Sc2Pt3Si2 (Pbam), (100)-oriented surface, terminated by Pt over Sc / r2SCAN meta-GGA / out-of-plane displacement of outer platinum atoms (positive away from the slab centre) -0.32 Å
TiMoC2 (R-3m), (0001)-oriented surface, terminated by a half layer of Ti over C / r2SCAN meta-GGA / out-of-plane displacement of outer titanium atoms (positive away from the slab centre) -0.30 Å
CaCoSi (P4/nmm), (001) surface, ending in Ca over Si / r2SCAN+rVV10 / out-of-plane displacement of outer calcium atoms (positive away from the slab centre) 0.04 Å
KCuUS3 (Cmcm), (100)-oriented surface, terminated by KCuUS3 over KCuUS3 / r2SCAN meta-GGA / out-of-plane displacement of outer potassium atoms (positive away from the slab centre) -0.02 Å / out-of-plane displacement of outer copper atoms (positive away from the slab centre) -0.50 Å / out-of-plane displacement of outer uranium atoms (positive away from the slab centre) -0.19 Å
Sr5(PO4)3F (P63/m), (10-11) surface, ending in half a plane of O over Sr, half a plane of O and O / r2SCAN meta-GGA / out-of-plane displacement of outer oxygen atoms (positive away from the slab centre) -0.06 Å
Ba2CaB6O12 (R-3c), (0001)-oriented surface, terminated by Ba over B3O6 / r2SCAN meta-GGA / out-of-plane displacement of outer barium atoms (positive away from the slab centre) -0.59 Å
Co2Ga3 (P-3m1), (10-10) surface, ending in half a plane of Ga over CoGa / r2SCAN meta-GGA / out-of-plane displacement of outer gallium atoms (positive away from the slab centre) -0.03 Å
BaPtSi (P213), (100)-oriented surface, terminated by Si over Ba / r2SCAN meta-GGA / out-of-plane displacement of outer silicon atoms (positive away from the slab centre) -0.10 Å
BaIr2B2 (I4/mmm), (103) surface, ending in half a plane of Ba over B / r2SCAN meta-GGA / out-of-plane displacement of outer barium atoms (positive away from the slab centre) 0.10 Å
CdZnTe2 (R3m), (11-20)-oriented surface, terminated by CdZnTe2 over CdZnTe2 / r2SCAN+rVV10 / out-of-plane displacement of outer zinc atoms (positive away from the slab centre) -0.67 Å / out-of-plane displacement of outer cadmium atoms (positive away from the slab centre) -0.47 Å
Ca2Ir2Ge (C2/c), (110) surface, ending in Ca over Ir / r2SCAN meta-GGA / out-of-plane displacement of outer calcium atoms (positive away from the slab centre) -0.19 Å
Sr3SbP (Pnma), (010)-oriented surface, terminated by a half layer of SrSb over Sr / r2SCAN+rVV10 / out-of-plane displacement of outer strontium atoms (positive away from the slab centre) 0.02 Å / out-of-plane displacement of outer antimony atoms (positive away from the slab centre) -0.29 Å
Li2Ca (Fd-3m), (110) surface, ending in half a plane of Li over LiCa / r2SCAN meta-GGA / out-of-plane displacement of outer lithium atoms (positive away from the slab centre) -0.06 Å
GdB3O6 (C2/c), (11-1)-oriented surface, terminated by B (out of BO) over a half layer of O, B, O (out of BO) and O / r2SCAN meta-GGA / out-of-plane displacement of outer boron atoms (positive away from the slab centre) -0.57 Å
LiGe (I41/a), (100)-oriented surface, terminated by Li over Ge, Li and Ge / r2SCAN meta-GGA / out-of-plane displacement of outer lithium atoms (positive away from the slab centre) -0.11 Å
ScZrMoO6 (P42nm), (100) surface, ending in O over 2 O / r2SCAN+U / out-of-plane displacement of outer oxygen atoms (positive away from the slab centre) 0.00 Å